r2SCAN run on intermetallic V₅Ru [Cmmm, #65] finished: elastic constant (C44) = 61.4 GPa, elastic constant (C55) = 30.6 GPa, elastic constant (C66) = 101 GPa
r2SCAN run on ScSi2 [I41/amd] finished: permittivity at 633 nm (ε1) = 1.8, permittivity at 633 nm (ε2) = 21
r2SCAN run on Co5Ni6Pd [Cmmm] finished: calculated band gap = 0.0 eV
r2SCAN+rVV10 run on bismuth tin selenide (BiSnSe) [P3m1, #156] finished: calculated band gap = 0.1 eV